{"compound": "[La(C₃H₂O₄)(OH)(H₂O)₆] in aqueous solution", "system": "distorted dodecahedral, singlet, ligand bound by 1 carboxyl O; ligand, in any protonation state: malonate", "method": "B3LYP-D4/C-PCM with no outer waters", "bond distance between the lanthanum centre and the carboxyl O donor atom [Å]": 2.533, "bond distance between lanthanum and the hydroxyl oxygen [Å]": 2.409, "shortest La–O(water) distance [Å]": 2.644, "longest La–O(aqua) distance [Å]": 2.849}